Task: estimate the r2SCAN result for an O atom (bonded to 1 In, 1 Ga and 1 Zn; 2.95 Å from the defect) at interstitial H (charge -1; as H on metal; nearest metals Ga at 1.6 Å, In at 2.5 Å, In at 2.5 Å, Zn at 2.6 Å and Ga at 2.6 Å) in amorphous InGaZnO4 with a low mass density of 5.53 g cm⁻³ (remark: not checked against measurements; a learned potential made the glass; usually not the lowest form at this charge; without the cell's charged background, about 0.2 eV higher per unit of positive charge; with the core hole its sign may differ).
Answer: initial-state contribution to the O 1s binding energy shift from the average over O atoms in the defect-free film -0.36 eV and O 1s BE shift (initial state only, same atom, defective minus pristine) -0.11 eV